hexagonal Sc$_{6}$ZnBi$_{2}$ in P-62m, #189 by r2SCAN+SOC => density of states N(E) averaged over approximately E$_{F}$ ± 0.4 eV 1.157 states/eV per atom
tetragonal Ca$_{2}$Pd$_{3}$GaGe$_{4}$ in P-4m2, #115, Li-on-Ga substitution, 1 in 4 by r²SCAN => density of states N(E) averaged over approximately E$_{F}$ ± 0.4 eV 0.388 states/eV per atom